First-principles data

At the r²SCAN level, rhombohedral Ca2ReTcO6 (#148) shows a net magnetization of 0.00 Bohr magnetons per atom.